According to transition-state theory on rev-vdW-DF2//r2SCAN+rVV10, the reaction [C2H5O]* + Mo(cht)(CO)3 → [C2H5O]Mo(cht)(CO)2* + CO (Mo(cht)(CO)3 = tricarbonyl(cycloheptatriene)molybdenum) at a full inhibitor layer of ethanol (bound by EtOH → C2H5O* + ½ H2; 5.9 per nm²), less one molecule per cell, on bare Mo(110) slab (surface cell area 1.54 nm², p = 10 Pa) (remark: not checked against measurements; from a constrained structure, not a true saddle; the reference layer relaxed to a lower form; the separated products may be too high; the top may be a constrained point on the way into the layer; with estimated vibrations) has a log10(net TOF / s⁻¹) at 150 °C, without competing reactions of -16.2, a log10(net TOF / s⁻¹) at 250 °C, without competing reactions of -13.9 and a log10(net TOF / s⁻¹) at 350 °C, without competing reactions of -12.3.
At the LAK on r2SCAN geometries level, an O atom (bonded to 2 In and 1 Ga; 3.69 Å from the defect) at interstitial H (charge +1; as a hydroxyl; nearest metals Zn at 2.5 Å, In at 2.8 Å, In at 2.8 Å, Ga at 3.0 Å and In at 3.1 Å) in a-InGaZnO4 model prepared by cooling at 270 K/ps (remark: such values missed their lab check; a learned potential made the glass) shows an electric quadrupole coupling constant C_Q of the O-17 nucleus of 5.00 MHz.
According to HSE06 ΔSCF, an O atom (bonded to 2 Si at 1.69 to 1.70 Å and 1 Hf at 2.33 Å; 0.6 Å into the amorphous SiO2 from the interface) in a stack of m-HfO2(001) on a-SiO2 (remark: atoms' shifts narrowly missed their lab check; one small model of the interface; includes this model's interface dipole) has a shift in the oxygen 1s binding energy from its average in the interior of the monoclinic HfO2 of 2.11 eV.
At the PBEsol on rescaled r2SCAN geometries level, an isolated [100] wire in vacuum, 1.7 nm in diameter, of W in Im-3m (45 atoms/cell) (remark: not checked against measurements) shows a per-atom excess energy E_exc vs. bulk (0 K) of 0.921 eV per atom and an effective surface energy γ_eff at 0 K (excess energy per nominal area) of 3.96 J/m^2.
At the r2SCAN level, a Zn atom (bonded to 5 O; 3.81 Å from the defect) at an O vacancy (charge +2; the missing O was bonded to 2 In and 2 Zn; nearest metals In at 2.4 Å, Zn at 2.7 Å, In at 2.8 Å, Zn at 3.2 Å and In at 3.6 Å) in amorphous oxide with a metal composition of In:Ga:Zn = 2:1:2 (remark: such values missed their lab check; a learned potential made the glass; includes a lasting rearrangement of the glass) shows a ⁶⁷Zn quadrupolar coupling constant C_Q of -17.7 MHz and an electric-field-gradient (EFG) asymmetry η of 0.44.
At the r2SCAN level, a Zn atom (neighbours O at 1.87, 1.94, 2.00 and 2.10 Å; nearest metal Zn at 2.83 Å; 3.14 Å from the defect) at interstitial H (charge 0; as H on metal; nearest metals Zn at 1.7 Å, Zn at 2.0 Å, Zn at 2.0 Å, Zn at 2.7 Å and Zn at 3.1 Å) in amorphous indium zinc oxide with an atomic In:Zn ratio of 1:3 (remark: a learned potential made the glass; the structure isn't a minimum in HSE06; this form is never the stable one in HSE06) shows a s contribution to the local spin moment in the PAW sphere of -0.001 electrons, a l = 1 projected spin population in the atom's PAW augmentation sphere of -0.002 electrons and a d-projected spin population within the atomic PAW sphere of 0.004 electrons.
At the binary-encounter-Bethe (BEB) theory on Hartree-Fock orbitals with an ωB97M-V threshold level, gaseous ReO3H (name: hydridotrioxorhenium) (remark: not checked against measurements; Hartree-Fock's electronic state may differ from DFT's) shows a total ionisation cross section σ_ion for 200 eV electrons of 6.70 Å², a total ionisation cross section σ_ion for 500 eV electrons of 4.26 Å² and a total ionisation cross section σ_ion for 1000 eV electrons of 2.67 Å².
According to HSE06, polar orthorhombic (Pca21) Hf0.5Zr0.5O2 with Pb on 9.38% of the cation sites and compensating vacancies on 4.69% of the O sites (0 GPa, Zr15Hf14Pb3O61 quasirandom supercell, single configuration, single domain, 1-axis on the long axis, 3-axis on the polarization vector as defined from cubic fluorite) (remark: not checked against measurements) has a stiffness coefficient C11 of 277 GPa, a stiffness coefficient C22 of 297 GPa, a stiffness coefficient C33 of 316 GPa, a stiffness coefficient C23 of 89 GPa, a stiffness coefficient C13 of 77 GPa and a stiffness coefficient C12 of 98 GPa.
According to ωB97M-V//ωB97X-D3(BJ), the gas-phase dissociative electron attachment e⁻ + nPrNH2 → C2H5 + CH2NH2⁻ (parent molecule: propylamine) (remark: not checked against measurements) has a thermodynamic threshold energy at 0 K of 3.95 eV.
At the r2SCAN+rVV10//rev-vdW-DF2 level, cyclo[CH(CH3)CH2CH2CH2CH2] adsorbed on Hf/N-terminated HfN(100) (remark: the same calculation in rev-vdW-DF2 missed its lab check; the program warned about an electronic state) shows an E_ads (negative if bound) of -0.70 eV and a formation energy referenced to gas-phase CH4 and H2 of 3.85 eV.
According to DD-RSH-CAM, an Ar interstitial (Ar(i)) in tetragonal ZrO2 (remark: this charge state isn't settled) has a shortest Ar–O bond length, q = -2 of 2.45 Å.
At the r2SCAN+rVV10 on rev-vdW-DF2 geometries level, an ordered monolayer of the phosphonic acid C12H11O3P (R-PO(OH)2 → RPO3H* + H*, R = biphenyl-4-yl, H* on a surface anion) on clean monoclinic HfO2(001) (3.79 molecules per square nanometre, with 2 in the computational cell) (remark: this kind of calculation missed its lab check; such changes were mostly too negative; includes a rearrangement of the surface) shows a WF shift vs. uncoated substrate (flat-band vacuum-level step) of -1.90 eV.
At the HSE06 level, a defect pair of a vacant O site and C on the Si site (Va(O)–C(Si)) in low quartz (SiO2) (charge +1, spin 1/2, about C1 symmetry, nucleus: O with 1 C at 1.27 Å and 1 Si at 1.70 Å, 3.95 Å from the atom with the most spin) (remark: this charge is never the stable one) shows a principal component of A(¹⁷O) with the smallest absolute value of -3.05 MHz, a ¹⁷O HFC principal value Aii (second largest in magnitude) of -3.07 MHz, an oxygen-17 hyperfine interaction tensor eigenvalue farthest from zero of -5.64 MHz and a core contribution to the ¹⁷O Fermi contact term of 0.43 MHz.
According to RPBE//rev-vdW-DF2, the H-transfer step from adsorbed SiHF2 to the Rh(111) surface, SiHF2* → SiF2* + H* (remark: the saddle is mainly another motion than the bond's breaking; the top lies below the separated reactants or products) has a barrier height from the adsorbed reactant to the transition state of -0.01 eV.
According to RPBE//rev-vdW-DF2, splitting of chemisorbed SiBr3I into adsorbed SiBr3 and an iodine adatom on Si-terminated TaSi2(10-12) (remark: the reactant is unbound in this method, so this means little) has a barrier height from the adsorbed reactant to the transition state of 0.29 eV.
At the RPBE level, C_Si substitutional defect at the coincidence-site interface of B20-type CoSi(001) and N-terminated TiN(111) (one impurity atom per 1.15 nm², near-coincidence match of 6:15 surface cells, in-plane rotation 0°, misfit accommodated by straining TiN 1.5% and -2.4%) (remark: not checked against measurements; an idealized interface, with no sites tried inside the TiN; the host has moments that may be an artifact; the interface was relaxed in a higher electronic state; the solute relaxes over 1 Å off that site) shows a segregation energy at the most stable site, relative to a substitutional site in bulk CoSi (negative = favorable segregation) of -1.78 eV.
According to transition-state theory on rev-vdW-DF2//r2SCAN+rVV10, the reaction Si4H10(g) → Si2H5* + Si2H5* (dissociative adsorption) at two bonded surface atoms (bare Si and bare Si) on otherwise H-covered Si(110) (1.25 nm² cell) (remark: r2SCAN+rVV10 missed its lab check on barriers; a lower path may exist; crowded by its periodic images) has a base-10 logarithm of the rate constant (s⁻¹) at 400 °C, with the adsorbed state as the initial state of 9.0, a base-10 logarithm of the rate constant (s⁻¹) at 600 °C, with the adsorbed state as the initial state of 9.9, a base-10 logarithm of the rate constant (s⁻¹) at 800 °C, with the adsorbed state as the initial state of 10.4 and a base-10 logarithm of the rate constant (s⁻¹) at 1000 °C, with the adsorbed state as the initial state of 10.8.
According to r2SCAN+rVV10 with HSE06 band edges + a hydrogenic model with r2SCAN's band mass, interstitial Zn in 1T-HfS2 in P-3m1 (remark: a lower state may be missing) has a double donor level (+/2+) above Ev of 1.76 eV, a double donor level (+/2+) below Ec of 0.10 eV, a donor level (0/+) above Ev of 1.83 eV and a donor ionization energy (0/+) of 0.02 eV.
At the CCSD(T)//ωB97X-D3(BJ) level, the gas-phase bond fission of GeH2FCl yielding GeH2F + Cl (remark: not checked against measurements) shows a BDE(0 K) of 4.21 eV.
According to r2SCAN-D4//PBE0-D3(BJ), the gas-phase reaction Hf(OiPr)4 + H2O → Hf(OH)(OiPr)3 + iPrOH (remark: not checked against measurements; the saddle lies below the separated products; the reactants first form a complex; the barrier from the reactants' complex may be much higher) has a ΔH^‡ at 298 K for one step, referenced to isolated reactants of -22.7 kJ mol⁻¹.
According to rev-vdW-DF2//r2SCAN+rVV10, the reaction Zr(C2H5)2* + F* + C2H6(g) → Zr(C2H5)3* + HF(g) at a top Zr atom (originally bonded to 6 F) on β-ZrF4(100) surface (1.54 nm² surface cell) (remark: not checked against measurements) has a reaction energy ΔE for taking up the ligand of 3.31 eV.
According to ωB97M-V//ωB97X-D3(BJ), gaseous CaCl2 (name: calcium dichloride) has a Ca 4s AO contribution to the excess-electron MO (optimized anion) of 67 %, a contribution from outside the free atoms' occupied shells to the extra electron's orbital in the optimised anion of 26 % and an rms radius of the anion orbital holding the extra electron after geometry relaxation of 2.8 Å.
According to r2SCAN, an In atom (bonded to 5 O and 1 H; to 6 O without the defect; 2.18 Å from the defect) at an O vacancy holding two H (charge 0; as two H on metals; the missing O was bonded to 2 In and 2 Ga; nearest metals Ga at 1.7 Å, Ga at 2.2 Å, In at 2.4 Å, In at 2.4 Å and Zn at 3.6 Å) in amorphous oxide with a metal composition of In:Ga:Zn = 4:2:3 (remark: not checked against measurements; a learned potential made the glass; with the core hole its sign may differ) has an initial-state ΔBE(In 1s) vs. the In mean in the defect-free film of -0.02 eV and an initial-state In 1s core-level binding energy shift relative to the same atom in the defect-free structure of 0.14 eV.
At the ωB97M-V/C-PCM//B3LYP-D4 level, hydrolytic cleavage of the tin–oxygen bond of the SnO2 model compound Sn(OH)3-OSn(OH)3 by H3O⁺ in aqueous acid (1 M etchant, +6 explicit H2O, hydrolytic cleavage) (remark: this method missed its lab check; includes the metal's uptake of water; the metal may hold too few waters; forms with a further bridge, which can be much lower, were left out) shows a relative Gibbs energy of the pre-reactive complex (25 °C, separated reactants as zero) of -90.7 kJ mol⁻¹, a ΔG‡ (Sn–O cleavage, 25 °C, vs. separated reactants) of -41.1 kJ mol⁻¹ and a ΔG of the product complex vs. separated reactants (25 °C) of -41.0 kJ mol⁻¹.